The 193Ir Mössbauer effect in HfTiRhIr (space group F-43m) was studied in r2SCAN meta-GGA, where its isomer shift (IS) at the Ir site relative to Ir metal equals 1.91 mm/s and its QS(Ir) equals 0.00 mm/s.

Within r2SCAN meta-GGA, the 193Ir Mössbauer effect in IrCu2Zn5 (space group I4/mmm) is found to have an isomer shift (IS) at the Ir site relative to Ir metal of -0.77 mm/s.

The 193Ir Mössbauer effect in La5Ir2Ag2 (space group Cmce) was studied in r2SCAN meta-GGA, where its isomer shift (IS) at the Ir site relative to Ir metal equals 2.53 mm/s.

The 193Ir Mössbauer spectrum of BaRhIrSi2 (space group I-4m2) was studied in r2SCAN meta-GGA, where its isomer shift (IS) at the Ir site relative to Ir metal equals 0.12 mm/s.

The 193Ir Mössbauer spectrum of FeRu4Ir4 (space group I4/mmm) was studied in r2SCAN meta-GGA, where its isomer shift (IS) at the Ir site relative to Ir metal equals 0.72 mm/s.

Within r2SCAN+rVV10, the 193Ir Mössbauer effect in NiIr2Se5 (space group Cmcm) is found to have an isomer shift (IS) at the Ir site relative to Ir metal of -0.61 mm/s.

The 193Ir Mössbauer effect in Zr2IrGa (space group P21/m) was studied in r2SCAN meta-GGA, where its isomer shift (IS) at the Ir site relative to Ir metal equals 2.11 mm/s.

Within r2SCAN meta-GGA, the 193Ir Mössbauer effect in V12IrGa3 (space group Pmmm) is found to have an isomer shift (IS) at the Ir site relative to Ir metal of 2.54 mm/s.